PET-MAD-S 1.6 (machine-learned potential) gives Ru₅Ir₄ (space group No. 139) an elastic constant C44 of 210.8 GPa, a polycrystalline Poisson's ratio ν (Hill average) of 0.238, an isotropic aggregate VP of 5.377 km/s, a polycrystalline shear wave velocity of 3.154 km/s and a Debye characteristic temperature from elastic data of 433.0 K.

PET-OMat-S (machine-learned potential) gives TaAu₂Cu (space group No. 123) an elastic constant C44 of 78.75 GPa, a polycrystalline Poisson's ratio ν (Hill average) of 0.364, an isotropic aggregate VP of 3.638 km/s, a polycrystalline shear wave velocity of 1.683 km/s and a Debye characteristic temperature from elastic data of 222.8 K.

PET-OMAD-S (machine-learned potential) predicts that Zr₂V₃Ir (space group No. 194) has an elastic constant C44 of 40.94 GPa, a polycrystalline Poisson's ratio ν (Hill average) of 0.401, an isotropic aggregate VP of 4.691 km/s, a polycrystalline shear wave velocity of 1.910 km/s and a Debye characteristic temperature from elastic data of 255.8 K.

PET-MAD-S 1.6 (machine-learned potential) predicts that SrMg₂Zn₂In₂ (space group No. 166) has an elastic constant C44 of 30.06 GPa, a polycrystalline Poisson's ratio ν (Hill average) of 0.189, an isotropic aggregate VP of 4.318 km/s, a polycrystalline shear wave velocity of 2.674 km/s and a Debye characteristic temperature from elastic data of 304.2 K.